DFT results

Compound  Space group  Method  Mean atomic volume [Å³ per atom]
Tl3Bi2SbTe6  C2/m  r2SCAN+rVV10  34.2